First-principles data

With r2SCAN+rVV10, we obtain for the reaction MoCp2H2 → MoH(C5H5)2* + H* (MoCp2H2 = bis(cyclopentadienyl)dihydridomolybdenum) on hydroxylated monoclinic ZrO2(-111), with 4.5 bridging OH per nm² (1.33 nm² cell) (remark: this method missed its lab check on barriers; includes a rearrangement of the surface) a ΔE‡ (from the adsorbed state) of 2.39 eV.
Calculations on an ordered monolayer of the phosphonic acid C6H7O3P (R-PO(OH)2 → RPO3H* + ½ H2, R = phenyl) on unmodified gold (111) (packing density 4.58 molecules/nm², 2 per supercell) with rev-vdW-DF2 (remark: not checked against measurements; without the herringbone reconstruction) yield a reaction energy per molecule relative to the uncoated surface and gas-phase molecules (negative = favorable) of -0.87 eV, a reaction energy per unit area relative to the uncoated surface and gas-phase molecules (negative = favorable) of -4.0 eV/nm² and a bare-substrate work function of 5.48 eV.
Calculations on the reaction Hf* + PMe3(g) → Hf(PMe3)* at a top Hf atom (originally bonded to 5 F and 1 O) on amorphous HfO2 with 6.7×10¹⁴ F atoms/cm² (1.19 nm^2 surface supercell) with rev-vdW-DF2//r2SCAN+rVV10 (remark: not checked against measurements; a state may be metastable; one patch of a glass that a learned potential made; the surface is metastable, as it has a lower form) yield a ligand uptake energy (negative = exothermic) of -1.07 eV.
Calculations on the H interstitial at SiO2/4H-SiC interfaces on the two polar faces (2.0 Å into the amorphous SiO2 from interface 2, the C face, (000-1), of 4H-SiC against SiO2, bonded to 1 O at charge +1, bonded to 1 C at charge -1) with DFT-HSE06 (remark: one site in one model; the H stays a proton, with its electrons on the stack's own atoms; its depth differs with its charge; this method missed its lab check) yield a disproportionation energy U_eff for 2 D^q → D^(q+1) + D^(q−1), q = 0 of -0.13 eV.
Calculations on a Zn atom (bonded to 4 O and 1 H; to 4 O without the defect; 2.19 Å from the defect) at an O vacancy holding two H (charge +2; as one H on metal and a hydroxyl; the missing O was bonded to 2 In, 1 Ga and 1 Zn; nearest metals Ga at 1.9 Å, Zn at 2.4 Å, In at 2.7 Å, In at 3.0 Å and In at 3.7 Å) in amorphous phase of In-Ga-Zn-O with 3:2:1 cation stoichiometry with DFT-r2SCAN (remark: not checked against measurements; a learned potential made the glass; without the cell's charged background, about 0.2 eV higher per unit of positive charge; with the core hole its sign may differ) yield a Zn 1s binding energy shift in the initial-state approximation, relative to the Zn mean in the pristine film of 0.82 eV and a Zn 1s BE shift (initial state only, same atom, defective minus pristine) of 0.57 eV.
Calculations on the gas-phase dissociation MgCpBr⁺ → MgBr + Cp⁺ with ωB97M-V//ωB97X-D3(BJ) (remark: not checked against measurements) yield a ΔE_diss(0 K) of 3.16 eV.
Calculations on YOsB4 (Pbam) (r2SCAN structure, axes c < a < b) with PBEsol + Boltzmann transport with a constant relaxation time (remark: the same calculation in r2SCAN missed its lab check on Hall coefficients for a constant mean free path) yield a low-field Hall coefficient R0 for H ∥ a at T = 295 K of -5.20 ×10⁻¹⁰ m³/C, an ordinary low-field Hall coefficient RH for B ∥ b at 295 K (negative for electrons) of -5.76 ×10⁻¹⁰ m³/C, a low-field ordinary Hall coeff. (295 K, B ∥ c, n-type negative) of -14.4 ×10⁻¹⁰ m³/C and a 295 K ordinary Hall coeff. (low field, avg. over directions, − for electrons, + for holes) of -8.45 ×10⁻¹⁰ m³/C.
With rev-vdW-DF2//r2SCAN+rVV10, we obtain for the reaction O-H* + Hf(NMe2)4 → O-Hf(NMe2)3* + HNMe2 (Hf(NMe2)4 = tetrakis(dimethylamido)hafnium) at a full inhibitor layer of trimethoxy(propyl)silane (bound by Si(nPr)(OMe)3 + H* → SiC5H13O2* + CH4O; 2.0 per nm²), less one molecule per cell, on a-WO3 surface (4.1 OH nm⁻²) representing the native oxide of tungsten (simulation cell cross-section 1.46 nm²) (remark: not checked against measurements; one patch of a glass that a learned potential made) an adsorbed-product state energy with respect to the isolated reactants of -1.69 eV and a reaction energy including product desorption, relative to the separated reactants of -1.20 eV.
With rev-vdW-DF2, we obtain for AlCl3 (#12) a nearest Al–Cl separation of 2.336 Å and a closest Cl–Cl separation of 3.161 Å.
Calculations on the N_O-Si_Ga complex in InGaZnO4 (#10) (ordered cation arrangement, most stable geometry at each charge q) with DFT-HSE06 (remark: the supercell may bias an open shell's anisotropy; not checked against measurements) yield a (+2/+1) charge transition level above the VBM at -1.5% hydrostatic volume change of 0.633 eV, a (+2/+1) charge transition level above the VBM at +1.5% hydrostatic volume change of 0.797 eV, an ε(+2/+1) − E_VBM at -2% biaxial (001) strain of 0.675 eV, an ε(+2/+1) − E_VBM at +2% biaxial (001) strain of 0.744 eV, a CTL (+2/+1) referenced to the valence band edge at -1% strain, uniaxial loading along [100] of 0.693 eV and a CTL (+2/+1) referenced to the valence band edge at +1% strain, uniaxial loading along [100] of 0.746 eV.
Calculations on gaseous WH2⁺ (sextet, rearranged, cation of: tungsten dihydride) with ωB97X-D3(BJ) yield a closest W-H distance of 1.934 Å and a bond angle ∠(H–W–H) of 24 deg.
With HSE06-D3(BJ)//r2SCAN+rVV10 with a ωB97M-V cluster correction, we obtain for the etch step (*O)3Ti(OH) + HF(g) + H2O(g) → (*O)3TiF + H2O(g) + H2O(g) (HF replacing OH, with H2O as the proton's relay; Ti in place of the reacting Si atom) on hydroxylated (101) face of α-cristobalite (SiO2) bearing 4.9 Q³ silanols per nm² (supercell cross-section 1.63 nm²) (remark: r2SCAN+rVV10 missed its lab check on barriers; a barrierless path may exist; a higher saddle may lie on the way; the saddle covers only a later part of the step; the saddle covers only part of the step) a reverse activation barrier with respect to the adsorbed final state of 0.17 eV.
Calculations on the coincidence interface of Al-terminated θ-CuAl2(001) with TiN(001) (surface cell ratio 1:4, misorientation 0°, ε1 = 0.3% and ε2 = 0.3% in TiN) with RPBE (remark: the same calculation in r2SCAN missed its lab check; an idealized interface) yield a Wad of 1.25 J m⁻² and a work of separation for cleavage at the interface, each surface retaining its interfacial atoms of 1.25 J m⁻².
Calculations on an isolated neutral Tc–Tc atom pair (spin-polarized (unrestricted), lowest state found) with scalar-relativistic r2SCAN yield a difference between the numbers of majority- and minority-spin electrons at 1.6 Å of 2 and a difference between the numbers of majority- and minority-spin electrons at 1.8 Å of 2.
Calculations on charge-compensated La/Ti co-doped polar orthorhombic HfO2 (Pca2_1) with La on 12.5% and Ti on 6.25% of cation sites and vacancies on 3.12% of O sites (stress-free, one Hf26La4Ti2O62 SQS, monodomain, 1 = long axis, 3 = polarization direction with fluorite as the nonpolar reference) with DFT-r2SCAN (remark: not checked against measurements; the polar phase is strongly distorted) yield a stiffness matrix element C44 of 72 GPa, a stiffness matrix element C55 of 30 GPa and a stiffness matrix element C66 of 78 GPa.
With a collision-limit estimate on PBE0-D3(BJ), we obtain for the gas-phase reaction Co(MeCp)(C2H4)2 → Co(C2H4)2 + MeCp (remark: not checked against measurements) a common logarithm of an upper bound on the high-pressure-limit rate constant in s⁻¹ at 200 °C of -7.1, a common logarithm of an upper bound on the high-pressure-limit rate constant in s⁻¹ at 300 °C of -2.2 and a common logarithm of an upper bound on the high-pressure-limit rate constant in s⁻¹ at 400 °C of 1.2.
Calculations on (Al, V)-codoped t-HfO2 (P42/nmc) with dopants on 3.12% and 3.12% of cation sites, respectively (zero pressure, one Hf30AlVO64 SQS) with r2SCAN+rVV10 (remark: the tetragonal cell is distorted, and is tetragonal only on average) yield an ECN(Al) of 4.3, an average bond distance of Al to its bonded neighbors of 1.856 Å, an ECN(Hf) of 6.5, an average bond distance of Hf to its bonded neighbors of 2.127 Å, an ECN(V) of 4.0 and an average bond distance of V to its bonded neighbors of 1.742 Å.
Calculations on H interstitial in amorphous In-Zn-O (In:Zn = 5:1) (q = +1, H attached to an O that binds In at 2.17 Å, 2.25 Å and 2.25 Å, with the second-nearest O 1.87 Å from H) with DFT-r2SCAN (remark: a learned potential made the glass; this method's wavenumbers just missed their lab check) yield a harmonic O–H bond-stretching wavenumber of 3296 cm^-1, an O-H bond length of 0.987 Å and a Bader atomic charge of H of 0.61 e.
Calculations on the reaction N-H* + Ru(tmm)(CO)3 → N-Ru(CO)3(tmm·H)* (Ru(tmm)(CO)3 = tricarbonyl(trimethylenemethane)ruthenium) at a full inhibitor layer of acetic acid (bound by AcOH + NH2* → C2H3O2* + NH3; 4.3 per nm²), less one molecule per cell, on a-Si3N4 with an areal density of 4.3 per nm² for NH2 and 4.3 per nm² for NH (1.16 nm² surface unit cell, gas-phase pressure of 10 Pa) with transition-state theory on HSE06-D3(BJ)//r2SCAN+rVV10 (remark: not checked against measurements; from a constrained structure, not a true saddle; its edge-sharing tetrahedra may be unusually reactive; one patch of a glass that a learned potential made; the product can fall back, so it assumes a further step that takes 1 s; the slab has a lower form; the true top may be higher; with estimated vibrations) yield a log10 of the net rate per site in s⁻¹ at 150 °C, ignoring competing reactions of -20.7, a log10 of the net rate per site in s⁻¹ at 250 °C, ignoring competing reactions of -19.3 and a log10 of the net rate per site in s⁻¹ at 350 °C, ignoring competing reactions of -18.4.
With ωB97X-D3(BJ), we obtain for the bimolecular gas-phase exchange ZrCl4 + SiH2I2 → ZrCl3I + SiH2ClI an activation entropy ΔS‡ at 298 K and 1 bar for the singlet pathway from isolated reactants of -167.5 J/(mol K) and a zero-point energy of the singlet transition state relative to the separated reactants of 2.9 kJ/mol.
With DFT-r2SCAN, we obtain for Mg substituting for Ir at the (110) antiphase boundary in IrAl (#221) (shift vector 1/2[1-11], laterally offset from the ideal fault structure) (remark: not checked against measurements) an E_seg at the site nearest the fault plane, negative for binding of -0.798 eV.
Calculations on gaseous B(CF3)Cl2 (name: dichloro(trifluoromethyl)borane) with B2GP-PLYP-D3(BJ)//ωB97X-D3(BJ) (remark: not checked against measurements) yield a VEA of 0.44 eV, an adiabatic electron affinity Eea of 1.05 eV and a vertical photodetachment energy of the anion of 2.01 eV.
Calculations on ThCr2Si2-type SrPd2Sb2 (after r2SCAN structural relaxation) with PBEsol + Boltzmann transport with a constant mean free path (remark: the same calculation in r2SCAN missed its lab check) yield a 1/(e·abs(mean RH)) at 295 K of 9.01 ×10²² cm⁻³ and a Hall mobility μH at 295 K per nanometer of mean free path of 0.448 cm2/V·s.
With optB86b-vdW on r2SCAN geometries, we obtain for Si impurity in Ti2N (#136) (chemical-potential range limited by precipitation of the pure elements or by vacancies forming spontaneously, without other compounds as competing phases) (remark: the same calculation in r2SCAN missed its lab check) a Ti-rich equilibrium activation enthalpy of diffusion via V_Ti, with its most stable site as the zero of energy of 7.48 eV and an activation energy for Ti-vacancy-mediated diffusion at equilibrium under N-rich conditions, referenced to the most stable site of 3.43 eV.